Simulation summary

Compound	Symmetry	Method	Result
Zr3Pd2Al7	R-3m	r2SCAN	plasma frequency ωp 3.08 eV; root-mean-square Fermi velocity 4.66 ×10⁵ m/s; interconnect figure of merit ρλ 26.2 ×10⁻¹⁶ Ω m²; minimum plasma energy ħω_p 2.82 eV; largest intraband plasma frequency 3.20 eV; electrical resistivity times electron mean free path (ρ·λ) for transport along the best axis 24.9 ×10⁻¹⁶ Ω m²
trigonal CuNb2S4 (copper niobium sulfide)	P3m1	r2SCAN+rVV10	Re(ε) at 633 nm 15; imaginary part of the dielectric constant at a wavelength of 633 nm 6.6
Al2Te2BrCl	Cm	r2SCAN+rVV10 shifted to the HSE06 gap	direct optical absorption onset E_onset at 1 μm⁻¹ 3.64 eV; calculated absorption onset energy minus bandgap 0.72 eV; direct optical absorption onset E_onset at 10 μm⁻¹ 3.97 eV; α_direct at λ = 589 nm 0.00 per μm; η_max of an ideal 0.5 μm thick solar cell (direct transitions only) 1.1 %
trigonal ordered Ba0.5Ca0.5CuGa	P-3m1	r2SCAN	plasma frequency ωp 4.46 eV; root-mean-square Fermi velocity 5.21 ×10⁵ m/s; interconnect figure of merit ρλ 14.1 ×10⁻¹⁶ Ω m²; minimum plasma energy ħω_p 2.01 eV; largest intraband plasma frequency 5.28 eV; electrical resistivity times electron mean free path (ρ·λ) for transport along the best axis 10.2 ×10⁻¹⁶ Ω m²
rhombohedral K3Np3HfS8 (potassium neptunium hafnium sulfide)	R-3m	r2SCAN+rVV10 shifted to the HSE06 gap	n⊥c (λ = 589 nm) 3.16; refractive index along the c axis at 589 nm 2.23
rhombohedral Sr2AgSi (strontium silver silicide)	R3m	r2SCAN+rVV10	⟨V_Bader⟩(Sr) 37.0 Å3; ⟨V_Bader⟩(Ag) 28.8 Å3; ⟨V_Bader⟩(Si) 34.6 Å3
orthorhombic Sc-Co-Ag compound Sc3CoAg2	Cmmm	r2SCAN	d(log moment)/d(log volume) 1.01; B 90.7 GPa
tetragonal Hf-Pd-Pt compound Hf2Pd9Pt	P4/mmm	r2SCAN	plasma frequency ωp 3.42 eV; root-mean-square Fermi velocity 3.62 ×10⁵ m/s; interconnect figure of merit ρλ 19.6 ×10⁻¹⁶ Ω m²; minimum plasma energy ħω_p 2.08 eV; largest intraband plasma frequency 3.93 eV; electrical resistivity times electron mean free path (ρ·λ) for transport along the best axis 15.1 ×10⁻¹⁶ Ω m²
monoclinic SrBiGaO5 (strontium bismuth gallium oxide)	C2/c	r2SCAN	me* along b 0.38 mₑ; effective mass of conduction electrons along a direction inclined 10° to the reciprocal lattice vector a* 0.39 mₑ; effective mass of electrons at an angle of 10° to the crystallographic c axis 0.43 mₑ
orthorhombic CeSn2S4 (cerium tin sulfide)	Cmcm	r2SCAN	net magnetization 0.00 μB per atom
orthorhombic Cu-Zn-Ga compound CuZn2Ga	Pmmn	r2SCAN	cell volume per atom 14.0 Å³ per atom
orthorhombic Hf-Ti-In compound HfTi6In5	Immm	r2SCAN	g(EF) 0.66 per eV per atom
tetragonal Sr-Ag-Zn-Sn compound Sr2Ag4Zn3Sn	P-4m2	r2SCAN	calculated SOC-corrected band gap 0.00 eV
trigonal NaCdNpBr6 (sodium cadmium neptunium bromide)	P-31c	r2SCAN+U	formation energy per atom -1.59 eV atom⁻¹
monoclinic KAlWO5 (potassium aluminum tungsten oxide)	C2/c	r2SCAN	cell volume per atom 13.2 Å³ per atom
La2In3Al	Fmmm	r2SCAN	absorption cross section per particle volume (C_abs/V) for a small sphere immersed in water, 400 to 700 nm 17 μm²/μm³; absorption cross section per particle volume (C_abs/V) for a small sphere immersed in water, 700 to 1350 nm 4.3 μm²/μm³
monoclinic MnCr2Se3S	Cm	r2SCAN	m*_DOS (electrons) 1.6 mₑ; Nc at room temperature 5.2e+19 per cm³; energy offset of the next same-spin conduction band 0.40 eV; mh* 1.3 mₑ; m*_DOS,h 2.3 mₑ; 300 K effective density of valence-band states NV 8.7e+19 per cm³
triclinic C20H12Br2N2	P-1	r2SCAN+rVV10	mh* (20° from a) 2.4 mₑ; hole mass along an axis tilted 9° from [111] 2.8 mₑ; hole mass along an axis tilted 6° from [11−1] 14 mₑ
Rb2BaCdBi2	Pmc21	HSE06	calculated E_gap 0.20 eV
hexagonal K3Rh2Cl9 (potassium rhodium chloride)	P6_3/mmc	r2SCAN+rVV10	energy separation between the two highest valence bands 0.00 eV
filled skutterudite CeRu4As12	-	r2SCAN	average net Bader charge per Ce atom 1.66 e; average net Bader charge per Ru atom -0.07 e; average net Bader charge per As atom -0.11 e
monoclinic Ac2BiScS6 (actinium bismuth scandium sulfide)	P2_1/c	r2SCAN+rVV10	Ac 5f-band center vs. VBM (occupied states) -3.19 eV; number of 3p electrons per sulfur atom in filled states 4.7; S 3p-band center vs. VBM (occupied states) -2.08 eV
orthorhombic SrAgAsO4	Cmcm	r2SCAN	effective hole mass along the crystallographic c axis 0.93 mₑ; hole effective mass along the b axis 1.7 mₑ; a-axis hole mass mh,a 7.2 mₑ
orthorhombic Sr2TeO5	Cmcm	r2SCAN	m*_DOS (electrons) 0.60 mₑ; Nc at room temperature 1.2e+19 per cm³; spacing of the two lowest CBs 0.66 eV; mh* 6.0 mₑ; m*_DOS,h 12 mₑ; 300 K effective density of valence-band states NV 9.9e+20 per cm³
tetragonal Cs2RhCl2F4	I4/mmm	r2SCAN	energy separation between the spin-up and spin-down valence band maxima 0.21 eV; energy of the other spin channel's band edge above the conduction band minimum 1.50 eV
orthorhombic caesium lithium sulphate	Pnma	r2SCAN with spin–orbit coupling	r2SCAN gap with SOC 6.11 eV
Zn3Al2	Fddd	r2SCAN	EFG Vzz (Al) -1.61 ×10²¹ V/m²; EFG asymmetry parameter η at the Al site 0.42; unsigned quadrupole coupling constant (QCC) of Al 5.70 MHz; highest ν_NQR(Al) 1.66 MHz
monoclinic CsThS3 (cesium thorium sulfide)	C2/m	r2SCAN+rVV10	⟨V_Bader⟩(Cs) 37.3 Å3; ⟨V_Bader⟩(Th) 20.8 Å3; ⟨V_Bader⟩(S) 31.7 Å3
monoclinic SrSnGe2S6	C2/c	r2SCAN+rVV10	hole mass along an axis tilted 26° from [101] 0.71 mₑ; hole effective mass along the b axis 3.2 mₑ; hole mass along an axis tilted 9° from [10−1] 6.5 mₑ
orthorhombic Ba-Mg-Au compound BaMgAu2	Pnma	r2SCAN	average net Bader charge per Ba atom 1.32 e; average net Bader charge per Mg atom 1.49 e; average net Bader charge per Au atom -1.41 e
monoclinic Na5TlBr6 (sodium thallium bromide)	C2/m	r2SCAN+rVV10 shifted to the HSE06 gap	static index of refraction (electronic only) 1.80; electronic dielectric constant 3.25; n(589 nm) 1.85; optical birefringence (λ → ∞) 0.006; birefringence Δn at 589 nm 0.007; νd 26
CuIn2Te4	C2/m	r2SCAN+rVV10	average interband ε₂ between 800 and 2500 nm 10